First-principles data

Task: estimate the r2SCAN result for BaLaFeO4 in I4mm.
Answer: density 6.37 g/cm³, energy above competing phases 37 meV/atom and cohesive energy 5.94 eV/atom

Task: estimate the r2SCAN result for MgRh in P-6m2, No. 187.
Answer: density 6.98 g/cm³, energy above competing phases 152 meV/atom, cohesive energy 3.89 eV/atom and states at Fermi level 0.45 per eV per atom